DFT results

r2SCAN+U with independent particles and r2SCAN+U's gap run on Li4Mn3O16V3W2 (Cm, #8), gap: own, wavelength: 589, thickness: 500 finished: optical absorption coefficient α at 589 nm = 13.31 per μm, maximum theoretical power conversion efficiency (PCE) of a solar absorber layer 500 nm thick = 22.8 %, IPA optical dielectric constant = 6.05
r2SCAN+U with independent particles and HSE06's gap run on spinel CdFe2O4 (Fd-3m), gap: HSE06, wavelength: 589, thickness: 30 finished: optical absorption coefficient α at 589 nm = 0.00 per μm, maximum theoretical power conversion efficiency (PCE) of a solar absorber layer 30 nm thick = 0.69 %, IPA optical dielectric constant = 4.72, V-number = 13.8
r2SCAN+U with independent particles and HSE06's gap run on delafossite CuFeO2, gap: HSE06, wavelength: 589, thickness: 100 finished: optical absorption coefficient α at 589 nm = 9.75 per μm, maximum theoretical power conversion efficiency (PCE) of a solar absorber layer 100 nm thick = 17.4 %, IPA optical dielectric constant = 6.25
r2SCAN+U with independent particles and r2SCAN+U's gap run on Ga4O9V2 (C2/m, #12), gap: own, wavelength: 589, thickness: 30 finished: optical absorption coefficient α at 589 nm = 0.64 per μm, maximum theoretical power conversion efficiency (PCE) of a solar absorber layer 30 nm thick = 1.46 %, IPA optical dielectric constant = 4.21
r2SCAN with independent particles and HSE06's gap run on Mn3O6W (R-3, #148), gap: HSE06, wavelength: 589, thickness: 500 finished: optical absorption coefficient α at 589 nm = 0.00 per μm, maximum theoretical power conversion efficiency (PCE) of a solar absorber layer 500 nm thick = 7.0 %, IPA optical dielectric constant = 5.49, V-number = 5.9